Simulation summary

According to HSE06 on r2SCAN geometries, a Zn atom (bonded to 4 O; 2.86 Å from the defect) at interstitial H (charge -1; as H on metal; nearest metals Ga at 1.7 Å, Ga at 2.0 Å, Zn at 2.9 Å, Ga at 2.9 Å and Ga at 3.4 Å) in low-density amorphous structure of InGaZnO4 at 5.53 grams per cubic centimetre (remark: such values missed their lab check; a learned potential made the glass; usually not the lowest form at this charge; includes a lasting rearrangement of the glass; the sign means little, as η is near 1) has a ⁶⁷Zn quadrupole coupling C_Q (eQV_zz/h) of -12.4 MHz.